{"compound": "Pd5Zn2(0 0 1) surface", "space_group": "I4/mmm", "method": "DFT-LDA", "γ_surf [J m⁻²]": 2.0}
{"compound": "ordered CdSnSb0.5P1.5(1 1 1) surface", "space_group": "C2", "method": "r²SCAN+rVV10", "γ_surf [J m⁻²]": 0.7}
{"compound": "MgIr2O4(3 1 1) surface", "space_group": "Fd-3m", "method": "r2SCAN meta-GGA", "remark": "may be polar", "γ_surf [J m⁻²]": 1.6}
{"compound": "Zr2CoGa8(1 0 0) surface", "space_group": "P4/mmm", "system": "without spin polarization", "method": "r2SCAN meta-GGA", "γ_surf [J m⁻²]": 1.2}
{"compound": "La7Pt3(10-11) surface", "space_group": "P6_3mc", "method": "r2SCAN meta-GGA", "γ_surf [J m⁻²]": 0.9}
{"compound": "Sr6Ca2ScO9", "space_group": "P-31m", "system": "(2-1-12) surface", "method": "r2SCAN meta-GGA", "γ_surf [J m⁻²]": 0.4}
{"compound": "In2BiAs2(10-10) surface", "space_group": "P-6m2", "method": "r²SCAN+rVV10", "remark": "perhaps lowered by a distortion", "γ_surf [J m⁻²]": 0.5}
{"compound": "CuGe2P3", "space_group": "Imm2", "system": "(100) surface", "method": "r2SCAN meta-GGA", "γ_surf [J m⁻²]": 0.9}
{"compound": "Au2S(1 0 0) surface", "space_group": "Pn-3m", "method": "r2SCAN meta-GGA", "γ_surf [J m⁻²]": 0.6}
{"compound": "Nb3Ag(3 1 0) surface", "space_group": "Pm-3n", "method": "r²SCAN+rVV10", "γ_surf [J m⁻²]": 2.5}
{"compound": "Ru2B", "space_group": "P42/mnm", "system": "(310) surface", "method": "r2SCAN meta-GGA", "γ_surf [J m⁻²]": 1.8}
{"compound": "Hf2Co2SnTe(2 0 1) surface", "space_group": "P-4m2", "system": "without spin polarization", "method": "r²SCAN+rVV10", "remark": "may be polar", "γ_surf [J m⁻²]": 2.2}
{"compound": "Cs2NiTe2(1 1 1) surface", "space_group": "Cmmm", "system": "without spin polarization", "method": "r²SCAN+rVV10", "γ_surf [J m⁻²]": 0.4}
{"compound": "CaDy2Ta2WN6(3 1 0) surface", "space_group": "C222_1", "method": "r2SCAN meta-GGA", "γ_surf [J m⁻²]": 2.1}
{"compound": "Hf2Ti3RhSb3(11-22) surface", "space_group": "P6_3/mcm", "method": "DFT (PBEsol)", "γ_surf [J m⁻²]": 1.3}
{"compound": "NaMgScTeSe2(11-20) surface", "space_group": "R3m", "method": "r2SCAN meta-GGA", "γ_surf [J m⁻²]": 0.6}
{"compound": "HgZn10Tl(1 1 0) surface", "space_group": "I4_1/amd", "method": "DFT (PBEsol)", "γ_surf [J m⁻²]": 0.7}
{"compound": "Mg2PbN(0 4 1) surface", "space_group": "Cmcm", "method": "r2SCAN meta-GGA", "remark": "perhaps lowered by a distortion", "γ_surf [J m⁻²]": 0.6}
{"compound": "SiPF7(13-41) surface", "space_group": "R3m", "method": "r²SCAN+rVV10", "γ_surf [J m⁻²]": 0.1}
{"compound": "Zr2NbC3(10-14) surface", "space_group": "P6_3/mmc", "method": "DFT (PBEsol)", "γ_surf [J m⁻²]": 2.5}
{"compound": "AgAuInGaTe3Se(1 0 0) surface", "space_group": "P1", "method": "r2SCAN meta-GGA", "γ_surf [J m⁻²]": 0.2}
{"compound": "LiAlB4(0001) surface", "space_group": "P6/mmm", "method": "r2SCAN meta-GGA", "γ_surf [J m⁻²]": 1.1}
{"compound": "TiRuGe(21-31) surface", "space_group": "P-62m", "method": "r2SCAN meta-GGA", "γ_surf [J m⁻²]": 2.0}
{"compound": "Cs3TlSb2(2 1 1) surface", "space_group": "C2/m", "method": "r2SCAN meta-GGA", "γ_surf [J m⁻²]": 0.2}